Simulation summary

The (110) surface of Li3Sb in Fm-3m was studied in r²SCAN+rVV10, where its E_surf equals 0.68 J/m^2. NaY2NS2 in P-3m1 was studied in r²SCAN, where its compression modulus equals 74 GPa. Within r²SCAN+rVV10, Sr2As in I4/mmm, tetragonal is found to have an average volume per atom of 32.3 A^3/atom. Y2W2O9 in P2_1/c, monoclinic was studied in r²SCAN, where its average volume per atom equals 12.1 A^3/atom. Ba4SrZr5O15 in R-3m was studied in r²SCAN, where its density equals 6.00 g/cc, its energy relative to the most stable decomposition products equals 11 meV/atom and its atomisation energy per atom equals 6.82 eV/atom. Within r²SCAN, V_Zn (q = 0) in KZnP in P6_3/mmc, hexagonal is found to have a change in net spin moment caused by a single vacancy of 0.76 Bohr magnetons. Si3As4 in P-43m was studied in HSE06, where its computed direct gap Eg^dir equals 1.03 eV and its computed band gap in the presence of spin-orbit coupling equals 0.92 eV. Within r²SCAN, the (310) surface of Ta3Pd in Pm-3n is found to have an E_surf of 2.80 J/m^2. Within HSE06, ScGeO3 in P-31m is found to have an average volume per atom of 14.0 A^3/atom. HfTi2Ge(131) in Cmcm, orthorhombic was studied in GGA-PBEsol, where its vacuum work function equals 4.34 eV. V32N3 in P2/m was studied in r²SCAN, where its shear modulus μ equals 57 GPa and its E-modulus equals 157 GPa. Sr2CaTeO6 in P21/c was studied in HSE06, where its computed direct gap Eg^dir equals 5.57 eV. Within HSE06, Ba2TiS4 in Pnma, orthorhombic is found to have a computed direct gap Eg^dir of 2.95 eV. Ag2HgGeTe2S2 in Pmn21 was studied in HSE06, where its computed direct gap Eg^dir equals 1.16 eV and its computed band gap in the presence of spin-orbit coupling equals 1.07 eV. Within r²SCAN, Ba2O(SO4) in P2_1/c, monoclinic is found to have a compression modulus of 44 GPa. Within r²SCAN+rVV10, the (01-13) surface of HgSbP in P3m1 (remark: perhaps lowered by a distortion) is found to have an E_surf of 0.40 J/m^2. CdBiSb in P1, triclinic was studied in HSE06 with spin-orbit coupling, where its computed energy gap equals 0.00 eV. Interstitial N in La4Ni3Rh in Pmm2 was studied in r²SCAN, where its N–host binding energy for a single guest atom equals 1.77 eV, its V(host + one N atom) − V(host) equals 13.9 Å^3 and its net cell magnetic moment change ΔM for one added N atom equals 0.00 Bohr magnetons. Within r²SCAN, Na3Pd20P6 in Fm-3m, cubic is found to have a shear modulus μ of 42 GPa and an E-modulus of 115 GPa. Ba8Pt8Te8SO47 in P1, triclinic was studied in r²SCANh, where its computed energy gap equals 3.33 eV. Within r²SCAN, a neutral Ca vacancy in Ca2Pt2Si in Fdd2 is found to have a change in net spin moment caused by a single vacancy of 0.00 Bohr magnetons. delafossite CuInO2 was studied in r²SCAN, where its formation energy from the elements equals -1.33 eV/atom. Gd3CuO6 in Cmc21 was studied in r²SCAN+U, where its average volume per atom equals 13.8 A^3/atom. La15Ni8O32 in Cm, monoclinic was studied in r²SCAN, with faces that a learned potential relaxed and DFT didn't, where its E_f (5 nm NP, from slabs relaxed by MLIP, not DFT) equals -2.745 eV/atom. Within r²SCAN+rVV10, HgCdSe2 in P-421m is found to have a total magnetic moment per atom of 0.00 μB/atom. Within r²SCAN, Li2Pt3Si in R-3m, rhombohedral is found to have an average volume per atom of 15.5 A^3/atom. The (111) surface of Sc2Ge2O7 in Fd-3m was studied in r²SCAN (remark: may be polar), where its E_surf equals 1.71 J/m^2. Within r²SCAN+rVV10, without spin-orbit coupling, over all directions, stannite Ag2CdGeSe4 in I-42m is found to have an electron effective mass of 0.07 m0. MgHg3S4 in P-43m, cubic was studied in r²SCAN with spin-orbit coupling, where its r2SCAN k-linear spin-splitting coefficient at the CBM equals 0.00 eV Å, its r2SCAN Rashba fraction of the CBM spin texture equals 0.00 % and its valence-band-edge valley splitting calculated with r²SCAN equals 0.000 meV. CsCl-type OsAl was studied in r²SCAN, where its shear modulus μ equals 133 GPa and its E-modulus equals 340 GPa. AgHg2BSe4 in I-4 was studied in r²SCAN+rVV10, where its average volume per atom equals 23.7 A^3/atom. Within r²SCAN+U+rVV10, Co(SCN)2 in C2/m, monoclinic is found to have a total magnetic moment per atom of 0.00 μB/atom.